DFT results

Crystal; Space group; System; Method; Remark; Result
low quartz (silica); -; complex formed by P at the Si position and a vacancy on the O sublattice (P_Si–V_O), spin-polarized, total moment 0 μB at charge state +3 and 1 μB at charge state +2, not the lowest-energy structure but a metastable one at charge state +3; r2SCAN; "the pair isn't bound at some charges; an unsure charge correction; one charge would lose its carrier to a band; such energies were too low in their lab check"; "vertical transition energy for radiative electron capture, initial charge state +3 3.99 eV; E_abs for hole photoemission to the valence band from q = +3 (vertical) 2.61 eV"
beta-silicon nitride; -; interstitial O atom (Oᵢ), total magnetic moment 0 μB for q = 0 and 1 μB for q = -1; HISS; "one charge is never the lowest (negative U); this method missed its lab check"; "(1-/0) level relative to the valence band maximum 3.04 eV; (1-/0) level's depth below the conduction band minimum 3.58 eV"
amorphous InGaZnO_x (In/Ga/Zn molar ratio 4/1/1); -; "Ga atom (bonded to 5 O; 2.46 Å from the defect) at interstitial H (charge -1; as a hydroxyl; nearest metals Ga at 2.5 Å, In at 2.6 Å, In at 2.7 Å, Ga at 2.8 Å and In at 3.1 Å)"; r2SCAN; "not checked against measurements; a learned potential made the glass; metals trap two of the electrons, and in HSE06 such forms are almost never as stable as charge +1; includes a lasting rearrangement of the glass; without the cell's charged background, about 0.2 eV higher per unit of positive charge; with the core hole its sign may differ"; "Ga 1s XPS binding energy shift (initial-state approximation) referenced to the mean of all Ga sites in the defect-free film -0.04 eV; change in the atom's initial-state Ga 1s binding energy on introducing the defect 0.08 eV"
φ-AgIn2; I4/mcm; (100) top surface, current in that plane and perpendicular to [001], single crystal with fully diffuse surfaces; r2SCAN + a Boltzmann size-effect model; "not checked against measurements; its bulk resistivity comes from a calculation that missed its lab check"; "thin-film resistivity at 295 K and 5 nm thickness 24.3 μΩ-cm; thin-film resistivity at 295 K and 10 nm thickness 18.6 μΩ-cm; thin-film resistivity at 295 K and 20 nm thickness 15.5 μΩ-cm"
gaseous Se(SiMe3)F⁻; -; doublet, rearranged, anion of: fluoro(trimethylsilyl)selenium; ωB97X-D3(BJ); -; "R_Se–Si 2.368 Å; R_Se–F 2.764 Å"
interstitial oxygen in amorphous indium gallium zinc oxide (In:Ga:Zn = 5:1:6); -; at a site where it rests at charge 0 as a peroxide ion, with O bonded to In at 2.24 Å, In at 2.31 Å, Zn at 2.42 Å, and O bonded to In at 2.20 Å, In at 2.31 Å, In at 2.35 Å, Fermi level at the conduction band minimum, against ½O2; HSE06 (relaxed in HSE06); "a learned potential made the glass; not checked against measurements, and a related check on crystals missed; one site in one model"; "formation energy of the defect in the 0 charge state 0.23 eV; formation energy of the defect in the -1 charge state 0.05 eV; formation energy of the defect in the -2 charge state -1.06 eV"
adsorbate-free Ta(110) surface; -; ordered monolayer of the thiol C8H18S (R-SH → RS* + ½ H2, R = octyl); optB88-vdW on rev-vdW-DF2 geometries; this kind of calculation missed its lab check; most stable coverage by energy per molecule (among 3.72, 4.35 and 5.21) 3.72 molecules/nm²
neutral In–N bond hydrolysis in InCl₂(H₂O)–NH₂ (InN cluster model) in water; -; +3 explicit H2O, pure H2O, hydrolysis; PBE0-D3(BJ)/SMD//B3LYP-D4; "this method missed its lab check; the metal has fewer neighbors than in many solids, so may react far more easily than its film; the metal may hold too few waters; ωB97M-V's barriers on metals are below measured ones"; "free energy of activation ΔG_act (25 °C, max. rise from reactants or any prior minimum) 51.5 kJ/mol; log₁₀(k_TST/s⁻¹) per bond (pure H₂O, 25 °C) 3.8"